{"compound": "Mg-Hg compound MgHg2", "space_group": "P4/nmm, #129", "experiment": "MgHg2 (I4/mmm): formation enthalpy = -60.5 kJ/mol (298 K, Knudsen effusion mass spectrometry)", "method": "r²SCAN", "formation energy from the elements [eV per atom]": -0.10}